Computed values

crystal  system  functional  shortest bond length from Sr to the ligand's carbonyl O [Å]  longest bond length from Sr to the ligand's carbonyl O [Å]  Sr–O(hydroxide) bond distance [Å]  shortest bond distance between strontium and an aqua ligand [Å]  longest Sr–OH2 bond length [Å]
uncharged aqueous species [Sr(C5H7O2)(OH)(H2O)5]  distorted dodecahedral, singlet, ligand bound by 2 carbonyl O; ligand, in any protonation state: acetylacetonate  B3LYP-D4/C-PCM with no outer waters  2.494  2.550  2.525  2.618  2.825